Simulation summary

With r2SCAN molecular dynamics, we obtain for the recoil ejection of F from the surface of hydroxylated monoclinic HfO2(-111), with 2.3 terminal OH and 2.3 bridging OH per nm², then modified (OH replaced by F: 3.1 per nm²) (kick along the outward normal to the F atom, which has 2 F-Hf bonds to the surface and lies 1.11 Å below the highest atom, 1.31 nm² cell at 0 K) (remark: not checked against measurements) an estimated outward kinetic energy of the ejected F atom after a recoil of 8.796 eV of 0.56 eV and an estimated outward kinetic energy of the ejected F atom after a recoil of 10.7 eV of 2.49 eV.
Calculations on the recoil ejection of F from the surface of monolayer MoS$_2$ with 2.9 F per nm² added (topmost F, bonded to 1 surface Mo atom, initial velocity along the outward normal, 1.40 nm² supercell, T = 0 K) with r2SCAN molecular dynamics (remark: not checked against measurements) yield an estimated outward kinetic energy of the ejected F atom after a recoil of 5.591 eV of 0.21 eV and an estimated outward kinetic energy of the ejected F atom after a recoil of 7.152 eV of 1.91 eV.